At the r2SCAN+rVV10 level, SiH₂Cl₂/Co(0001), clean surface (coverage 1.19 per nm², reacted: split into SiCl2 (on Co) and 2 × H (on Co), 2 Si-H bonds opened) shows a total Bader charge on the initial adsorbate atoms of -0.54 e, a Δφ upon adsorption of 0.04 eV and a size of the Hirshfeld-partitioned spin moment on the adsorbed species of 0.19 μB. At the HSE06 hybrid DFT level, a Si–vacancy defect pair (Si_{N}–V_{N}) in beta-silicon nitride [P6₃/m] (most stable geometry for each charge state) (remark: not checked against measurements) shows a relaxation volume for q = -2, E_F at the VBM of 10.5 Å3, a relaxation volume ΔV_rel of the -2 charge state, Fermi energy at the conduction band edge of 6.1 Å3, a slope of defect formation energy vs. (001) biaxial tensile strain, charge state -2, Fermi level at VBM of -101 meV/%, a lowest slope of formation energy vs. tensile strain among defect orientations, uniaxial stress along [100], charge -2, Fermi level at the valence band maximum of -147 meV/% and a maximum strain derivative of the defect formation energy over orientations, uniaxial tension along [100], charge state -2, Fermi level at the VBM of 136 meV/%. At the HSE06 hybrid DFT level, intermetallic NbRh₃ [P6₃/mmc] (geometry optimized at the r²SCAN level) shows a ρ₀λ product along a (constant mean free path approximation) of 10.4 ×10⁻¹⁶ Ω m², a (ρ₀λ)_c, constant mean free path of 8.15 ×10⁻¹⁶ Ω m² and a ρ·λ (constant-MFP model, with ρ taken as 3/Tr σ) of 9.52 ×10⁻¹⁶ Ω m². According to r2SCAN meta-GGA, a Cl dopant on a N site (Cl_{N}) in Al₇BN₈ [Cm] (ordered alloy structure, 2a position with a local environment of 1 B and 3 Al, site–neighbour distances averaging 1.83 Å) (remark: this charge state isn't settled) has a shortest Cl–Al bond length, q = +2 of 2.21 Å, a Δr(Cl) from the lattice site, q = +2 of 0.18 Å, a shortest Cl–Al bond length, q = 0 of 2.21 Å, a Δr(Cl) from the lattice site, q = 0 of 0.05 Å, a shortest Cl–B bond length, q = -2 of 1.79 Å and a Δr(Cl) from the lattice site, q = -2 of 1.67 Å. At the r2SCAN meta-GGA level, a Mg–P defect pair (Mg_{Si}–P_{Si}) in quartz (silica) [P3₂21] (charge -1, C1 symmetry, local vibrational mode: the highest of 2, mainly a stretch of O-P) (remark: may lie within the host's longitudinal optical band) shows a mode kinetic energy fraction on O at 1.47 Å from the defect's P of 0.53, a mode kinetic energy fraction on the defect P of 0.36 and an angle between the c axis and the displacement of the defect P atom of 71 °. At the DFT-LDA level, Co-doped tetragonal (P42/nmc) Hf₀.₅Zr₀.₅O₂ with Co on 6.25% of cation sites and compensating vacancies on 3.12% of O sites (fully relaxed, single Hf₁₅Zr₁₅Co₂O₆₂ SQS) (remark: the same calculation in r2SCAN+rVV10 missed its lab check) shows a ΔE vs. Pca2_1 of -8.6 meV per formula unit. According to PBEsol ΔSCF on HSE06 geometries, a Ga atom (bonded to 5 O at 1.88 to 2.06 Å; 4.1 Å into the amorphous In3GaZn2O8 from the interface) in a stack of a-Al₂O₃/a-In₃GaZn₂O₈ stack (remark: atoms' shifts narrowly missed their lab check; one small model of the interface) has a Ga 2p CLS vs. mean BE inside a-In₃GaZn₂O₈ of -0.10 eV, an initial-state (IS) term of the Ga 2p core-level shift (CLS) with the mean line inside the amorphous In₃GaZn₂O₈ taken as zero of -0.12 eV and a core-hole screening contribution to the Ga 2p shift with respect to the average line in the interior of the amorphous In₃GaZn₂O₈ of 0.02 eV. According to RPBE on r2SCAN+rVV10 geometries, one Na atom on free-standing monolayer 1H-WS2 with a vacancy of one W and all its six S neighbours (remark: not checked against measurements; may not be converged; the empty opening is metastable; assumes that the spin changes freely; leaving the opening costs more) has a through-sheet diffusion barrier from where the atom lands of 0.38 eV and a trans-sheet penetration energy barrier measured from the deepest adsorption or binding site of 0.41 eV. At the rev-vdW-DF2//r2SCAN+rVV10 level, MoCl5 adsorbed on a full inhibitor layer of 3-hexyne (bound by hexyne → C6H9* + ½ H2; 3.0 per nm²), less one molecule per cell, on clean Pt(111) (cell footprint 1.67 nm²) (remark: not checked against measurements) shows a molecular ΔE_ads (negative for binding) of -1.53 eV. At the r2SCAN+rVV10 level, a free-standing (100) film of 6 cation layers cut from antipolar orthorhombic (Pbca) ZrO2 (indexed on a 10.1 × 5.3 × 5.1 Å cell, with 1 × (O replaced by 2 F) on each face per 27 Å² cell) (remark: the same calculation in HSE06 missed its lab check; the k-mesh can miss a band edge) shows an ionization energy (IE) from the bulk VBM to the mean vacuum level of the two faces of 9.00 eV. At the ωB97M-V/C-PCM//B3LYP-D4 level, bond-breaking attack by two HF on the Si–C bond of the low-k SiOCH model cluster Si(OSiH₃)₃–CH₃ in water (associative mechanism, 3 additional explicit waters, preformed etchant complex at 1 mol/L) (remark: this method missed its lab check) shows an overall free-energy barrier ΔG‡ (25 °C, largest climb from the reactants or any earlier minimum) of 190.5 kJ/mol and a log10(k_Eyring/s⁻¹) per bond at 25 °C with 1 mol/L pre-associated etchant of -20.6. According to ωB97X-D3(BJ), gaseous TiCl3(StBu)⁺ (doublet, cation of: (tert-butanethiolato)trichlorotitanium) (remark: the ion is at best metastable) has a zero-point energy of 3.498 eV.